Calculated properties

TASK on r²SCAN geometries run on crystalline InGaZnO4 (R3m) at a substitutional Si doping level of 1.4×10²¹/cm³ (Zn-site fraction 11.1%), layered Ga/Zn ordering, periodically repeated neutral impurities, r2SCAN lattice of the pure host crystal, spin-orbit coupling not included (remark: the same calculation in HSE06 missed its lab check) finished: calculated doping-induced band gap change between the host-like band edges = -0.036 eV
r²SCAN run on InAs (F-43m) with Si on 1.56% of the In sites (2.8×10²⁰ cm⁻³), periodic array of neutral dopants, at the undoped r2SCAN+rVV10 lattice, no spin-orbit coupling (remark: the same calculation in HSE06 missed its lab check) finished: calculated doping-induced band gap change between the host-like band edges = -0.043 eV
r²SCAN run on bulk GaN (P63mc) in which oxygen occupies 2.78% of the nitrogen positions (impurity density 1.2×10²¹ cm⁻³), periodic neutral impurities, r2SCAN lattice of the undoped host, spin-orbit coupling neglected (remark: the same calculation in HSE06 missed its lab check) finished: calculated doping-induced band gap change between the host-like band edges = -0.132 eV
r²SCAN on r²SCAN+rVV10 geometries run on Cl-doped 2H-MoSe2 (P63/mmc) with 2.08% of Se sites substituted (6.7×10²⁰ cm⁻³), bulk layered structure, periodically repeated neutral impurities, r2SCAN+rVV10 lattice of the pure host, spin-orbit coupling not included (remark: the same calculation in HSE06 missed its lab check) finished: calculated doping-induced band gap change between the host-like band edges = -0.028 eV
r²SCAN on r²SCAN+rVV10 geometries run on 2H-MoSe2 (P63/mmc) containing 2.0×10²¹ cm⁻³ substitutional Cl_Se defects (6.25% of Se sites), bulk layered structure, periodically repeated neutral impurities, r2SCAN+rVV10 lattice of the pure host, spin-orbit coupling not included (remark: the same calculation in HSE06 missed its lab check) finished: calculated doping-induced band gap change between the host-like band edges = -0.008 eV
LAK on r²SCAN geometries run on 3C-SiC crystal (F-43m) with 1.5×10²¹ boron atoms per cubic centimeter incorporated on 3.12% of its silicon sites, periodic neutral impurities, r2SCAN lattice of the undoped host, spin-orbit coupling neglected (remark: the same calculation in HSE06 missed its lab check) finished: calculated doping-induced band gap change between the host-like band edges = -0.021 eV
TASK on r²SCAN geometries run on SnO2 (P42/mnm) with Sb on 3.12% of the Sn sites (8.6×10²⁰ cm⁻³), periodic array of neutral dopants, at the undoped r2SCAN lattice, no spin-orbit coupling (remark: the same calculation in HSE06 missed its lab check) finished: calculated doping-induced band gap change between the host-like band edges = -0.140 eV
r²SCAN run on 4H-SiC (P63mc) with N on 0.781% of the C sites (3.8×10²⁰ cm⁻³), periodic array of neutral dopants, site beside 4 Si (hexagonal), at the undoped r2SCAN lattice, site symmetry 3m, no spin-orbit coupling (remark: the same calculation in HSE06 missed its lab check; another form is close in energy, and other methods may prefer it) finished: calculated doping-induced band gap change between the host-like band edges = -0.007 eV
HSE06 on r²SCAN geometries run on β-Ga2O3 (C2/m) with Ge on 4.17% of the Ga sites (1.6×10²¹ cm⁻³), periodic array of neutral dopants, site beside 4 O, at the undoped r2SCAN lattice, site symmetry m, no spin-orbit coupling (remark: this method missed its lab check; another form is close in energy, and other methods may prefer it) finished: calculated doping-induced band gap change between the host-like band edges = -0.268 eV
LAK on r²SCAN geometries run on heavily Sn-doped 4H-SiC (P6_3mc) with 6.25% substitution on the Si sublattice (3.0×10²¹ cm⁻³), ordered array of neutral impurities on hexagonal (h) sites, 4 nearest-neighbor C, pure host's r2SCAN lattice, local symmetry 3m, spin-orbit coupling neglected (remark: the same calculation in HSE06 missed its lab check; another form is close in energy, and other methods may prefer it; other states lie between the host-like edges) finished: calculated doping-induced band gap change between the host-like band edges = -0.113 eV
TASK on r²SCAN geometries run on Ge (Fd-3m) with Tl on 1.56% of the Ge sites (6.8×10²⁰ cm⁻³), periodic array of neutral dopants, at the undoped r2SCAN lattice, no spin-orbit coupling, conduction band edge taken at L (remark: the same calculation in HSE06 missed its lab check; the band edge that is followed isn't the host's outermost in this method) finished: calculated doping-induced band gap change between the host-like band edges = -0.122 eV
HSE06 on r²SCAN geometries run on tin-doped InAs (F-43m) with a dopant concentration of 5.6×10²⁰ atoms/cm³ (3.12% of the indium replaced), regular array of uncharged dopant atoms, r2SCAN+rVV10-optimized cell of the undoped host, spin-orbit effects omitted (remark: this method missed its lab check) finished: calculated doping-induced band gap change between the host-like band edges = -0.077 eV
LAK on r²SCAN geometries run on Tl-substituted Si (Fd-3m, dopant site fraction 3.12%, dopant density 1.5×10²¹ cm⁻³), periodic neutral impurities, r2SCAN lattice of the undoped host, spin-orbit coupling neglected (remark: the same calculation in HSE06 missed its lab check) finished: calculated doping-induced band gap change between the host-like band edges = -0.305 eV
LAK on r²SCAN geometries run on thallium-doped In2O3 (Ia-3) with [Tl_In] = 1.9×10²¹ cm⁻³ (6.25% of that sublattice), neutral dopant in a periodic supercell, site coordinated by 6 O, undoped r2SCAN lattice parameters, site symmetry 2, without SOC (remark: the same calculation in HSE06 missed its lab check; another form is close in energy, and other methods may prefer it; other states lie between the host-like edges) finished: calculated doping-induced band gap change between the host-like band edges = -0.159 eV
r²SCAN run on tetragonal SnO2 (P42/mnm) with 6.25% of the Sn atoms replaced by As (1.7×10²¹ cm⁻³), periodic neutral impurities, r2SCAN lattice of the undoped host, spin-orbit coupling neglected (remark: the same calculation in HSE06 missed its lab check) finished: calculated doping-induced band gap change between the host-like band edges = -0.502 eV
r²SCAN run on tetragonal SnO2 (P42/mnm) with 4.17% of the Sn atoms replaced by Ce (1.1×10²¹ cm⁻³), periodic neutral impurities, r2SCAN lattice of the undoped host, spin-orbit coupling neglected (remark: the same calculation in HSE06 missed its lab check) finished: calculated doping-induced band gap change between the host-like band edges = 0.262 eV
TASK on r²SCAN geometries run on selenium-doped InP (F-43m) with a dopant concentration of 3.1×10²⁰ atoms/cm³ (1.56% of the phosphorus replaced), regular array of uncharged dopant atoms, r2SCAN+rVV10-optimized cell of the undoped host, spin-orbit effects omitted (remark: the same calculation in HSE06 missed its lab check) finished: calculated doping-induced band gap change between the host-like band edges = -0.031 eV
LAK on r²SCAN geometries run on SnO2 (P42/mnm) with H on 1.56% of the O sites (8.6×10²⁰ cm⁻³), periodic array of neutral dopants, at the undoped r2SCAN lattice, no spin-orbit coupling (remark: the same calculation in HSE06 missed its lab check) finished: calculated doping-induced band gap change between the host-like band edges = 0.178 eV
HSE06 on r²SCAN geometries run on heavily In-doped 4H-SiC (P6_3mc) with 2.08% substitution on the C sublattice (1.0×10²¹ cm⁻³), ordered array of neutral impurities on hexagonal (h) sites, 4 nearest-neighbor Si, pure host's r2SCAN lattice, local symmetry 3m, spin-orbit coupling neglected (remark: not checked against measurements; another form is close in energy, and other methods may prefer it) finished: calculated doping-induced band gap change between the host-like band edges = 0.192 eV
TASK on r²SCAN+rVV10 geometries run on As-doped 2H-WS2 (P63/mmc) with 1% of S sites substituted (3.7×10²⁰ cm⁻³), bulk layered structure, periodically repeated neutral impurities, r2SCAN+rVV10 lattice of the pure host, spin-orbit coupling not included (remark: the same calculation in HSE06 missed its lab check) finished: calculated doping-induced band gap change between the host-like band edges = -0.037 eV
r²SCAN run on antimony-doped SiGe (F-43m) with a dopant concentration of 2.2×10²⁰ atoms/cm³ (0.926% of the germanium replaced), neutral dopants arranged periodically in an ordered alloy, fixed undoped r2SCAN cell, without spin-orbit interaction (remark: the same calculation in HSE06 missed its lab check) finished: calculated doping-induced band gap change between the host-like band edges = -0.009 eV
r²SCAN run on InP (F-43m) with Te on 1.56% of the P sites (3.1×10²⁰ cm⁻³), periodic array of neutral dopants, at the undoped r2SCAN+rVV10 lattice, no spin-orbit coupling (remark: the same calculation in HSE06 missed its lab check) finished: calculated doping-induced band gap change between the host-like band edges = 0.006 eV
LAK on r²SCAN geometries run on β-Ga2O3:H (C2/m, [H] = 9.5×10²⁰ cm⁻³, on 1.67% of O sites), ordered neutral dopants, 3 Ga neighbors (1 tetrahedral), undoped-host lattice (r2SCAN), site sym. m, w/o SOC (remark: the same calculation in HSE06 missed its lab check; another form is close in energy, and other methods may prefer it) finished: calculated doping-induced band gap change between the host-like band edges = 0.124 eV
LAK on r²SCAN geometries run on β-Ga2O3:Hf (C2/m, [Hf] = 6.3×10²⁰ cm⁻³, on 1.67% of Ga sites), ordered neutral dopants, site CN = 6 (O neighbors), undoped-host lattice (r2SCAN), w/o SOC (remark: the same calculation in HSE06 missed its lab check) finished: calculated doping-induced band gap change between the host-like band edges = 0.047 eV